Crystal, Space group, Method, Remark, "E_mix (ref. HfCoNiIn and ZrCoNiIn, both F-43m) [meV/atom]"
cubic Hf₃ZrCo₄Ni₄In₄, P-43m, LDA, doubtful, 0.103